At the r2SCAN level, the cadmium zinc oxide Cd2ZnO3 (space group #9) shows a lowest optical phonon at the zone centre (negative if imaginary) of 50.85 cm⁻¹.
At the revTPSS level, the titanium zirconium molybdenum carbide TiZr3Mo2C3 (space group #156) shows a density of states within about 0.2 eV of the Fermi level of 1.024 states/eV per atom.